Simulation summary

Calculations on the head-to-tail 90° (101) wall in oIII-phase (Pca21) HfO<sub>2</sub> (a twin that exchanges a and c, by the operation (c,b,a)) with r2SCAN+rVV10 yield a mean bond length d<sub>av</sub> of Hf away from the domain wall of 2.143 Å, a d<sub>mean</sub>(Hf) at the domain wall of 2.154 Å and an average Hf bond length in the activated state for wall propagation of 2.176 Å.
Calculations on a 180° domain wall on the (010) plane of Pca2_1 Hf<sub>0.5</sub>Zr<sub>0.5</sub>O<sub>2</sub> (with the tetragonal pattern reversed and the polar layers in register, which is locally Pbca, cations ordered in planes that alternate along c, at -2% biaxial strain across the polar axis) with r2SCAN+rVV10 yield a mean bond length d<sub>av</sub> of Hf away from the domain wall of 2.126 Å, a mean bond length d<sub>av</sub> of Zr away from the domain wall of 2.142 Å, a d<sub>mean</sub>(Hf) at the domain wall of 2.125 Å, a d<sub>mean</sub>(Zr) at the domain wall of 2.140 Å, an average Hf bond length in the activated state for wall propagation of 2.114 Å and an average Zr bond length in the activated state for wall propagation of 2.129 Å.